{"compound": "interstitial hydrogen near the Si(001)/SiO2 interface (model 3)", "system": "1.3 Å from interface 1 in a-SiO2, bonded to 1 Si for q = +1 and to 1 Si for q = -1", "method": "TASK", "remark": "one site in one model; one charge is only metastable; its rebonding leaves an atom further out short of a bond; the H stays a proton, with its electrons on the stack's own atoms; the same calculation in HSE06 missed its lab check", "transition level above valence band of Si (+1/0) [eV]": 1.35}
{"compound": "Si vacancy defect near the (001) Si/Si4O5N2 interface", "system": "3.4 Å into the Si from interface 1, at a site bonded to 4 Si", "method": "TASK", "remark": "one site in one model; one charge is only metastable; a nearby site is lower; a lower state of another sort isn't counted; a broken-symmetry spin state; the same calculation in HSE06 missed its lab check", "transition level above valence band of Si (+1/0) [eV]": -0.18}